| Compound | System | Method | Remark | Result |
|---|---|---|---|---|
| zinc blende ZnO with Li on 16.7% of the cation sites and Al on 16.7% of the cation sites | stress-free, one quasi-random Zn32Li8Al8O48 cell | DFT-LDA | not checked against measurements | cell parameter a 4.420 angstrom |
| perovskite (BaTiO₃)_8 containing 4 Ba-site Ca and 4 Ti-site Zr | SG P1, 1 SQS cell, unstressed, pc axes a ≤ b ≤ c | GGA-PBEsol | not checked against measurements | lattice parameter along the a axis 3.969 angstrom; lattice parameter b 4.003 angstrom; cell length c 4.077 angstrom; Vf.u. 64.76 Å³ |
| zb-AlN:Mg,Ge with Mg on 25% and Ge on 25% of cation sites | zero pressure, one Al₂₄Mg₁₂Ge₁₂N₄₈ SQS | r2SCAN meta-GGA | not checked against measurements | cell parameter a 4.463 angstrom |
| polar orthorhombic (Pca21) HfO₂ with S on 6.25% of the anion sites | no applied stress or strain, modeled with a Hf₃₂O₆₀S₄ cell | GGA-PBEsol | not checked against measurements | cell parameter a 5.280 angstrom; lattice constant b 5.101 angstrom; c-axis length 5.059 angstrom |
| zinc blende ZnO:Se with Se on 4.17% of anion sites | no applied stress or strain, modeled with a Zn₄₈O₄₆Se₂ cell | r2SCAN+rVV10 | not checked against measurements | cell parameter a 4.581 angstrom |
| layered hexagonal AlN alloyed with Ca and Zr (8.33% and 8.33% of the cation sublattice, respectively), flat layers imposed | epitaxially strained to the (0001) plane of the wurtzite phase at 0% biaxial strain, single Al₄₀Ca₄Zr₄N₄₈ SQS | DFT-LDA | not checked against measurements | cell parameter a 3.189 angstrom; c-axis length 4.489 angstrom |
| (001)-stacked superlattice of perovskite-structured CaTiO₃ and CaZrO₃ | alternating slabs 1 and 1 cation planes thick, cell and ions relaxed without stress, sp. gr. P21, pseudocubic axes ordered a ≤ b | r2SCAN+rVV10 | not checked against measurements | lattice parameter along the a axis 3.909 angstrom; lattice parameter b 3.919 angstrom; cell length c 3.907 angstrom; Vf.u. 59.82 Å³; avg. ∠M–X–M (X = anion linking MX₆ octahedra) 148.9 deg; max(abs(α − 90°), abs(β − 90°), abs(γ − 90°)) 1.6 deg |
| perovskite (SrTiO₃)_8 containing 4 Sr-site Ca and 4 Ti-site Zr | SG P1, 1 SQS cell, unstressed, pc axes a ≤ b ≤ c | r2SCAN+rVV10 | not checked against measurements | lattice parameter along the a axis 3.947 angstrom; lattice parameter b 3.964 angstrom; cell length c 3.971 angstrom; Vf.u. 62.14 Å³ |
| perovskite BaTiO3 with 6 Nd for Ba and 6 Al for Ti in 8 formula units | one quasi-random cell, stress-free, space group Ama2, pseudocubic axes a ≤ b ≤ c | DFT-LDA | not checked against measurements | lattice parameter along the a axis 3.757 angstrom; lattice parameter b 3.785 angstrom; cell length c 3.785 angstrom; Vf.u. 53.82 Å³; avg. ∠M–X–M (X = anion linking MX₆ octahedra) 166.3 deg; max(abs(α − 90°), abs(β − 90°), abs(γ − 90°)) 0.3 deg |
| layered hexagonal (held flat) ZnO with Mn on 25% of the cation sites | stress-free, one quasi-random Zn36Mn12O48 cell | DFT-LDA | not checked against measurements | cell parameter a 3.420 angstrom; c-axis length 4.391 angstrom |
| layered hexagonal GaN alloyed with Ca and Zr (8.33% and 8.33% of the cation sublattice, respectively), flat layers imposed | epitaxially strained to the (0001) plane of the wurtzite phase at +2% biaxial strain, single Ga₄₀Ca₄Zr₄N₄₈ SQS | r2SCAN+rVV10 | not checked against measurements | cell parameter a 3.331 angstrom; c-axis length 4.832 angstrom |
| layered hexagonal ZnO alloyed with Na and Ga (8.33% and 8.33% of the cation sublattice, respectively), flat layers imposed | zero pressure, one Zn₄₀Na₄Ga₄O₄₈ SQS | GGA-PBEsol | not checked against measurements | cell parameter a 3.446 angstrom; c-axis length 4.436 angstrom |
| rock-salt GaN co-doped with 8.33 at.% Mg and 8.33 at.% Sn (cation basis) | zero pressure, one Ga₄₀Mg₄Sn₄N₄₈ SQS | r2SCAN meta-GGA | not checked against measurements | cell parameter a 4.264 angstrom |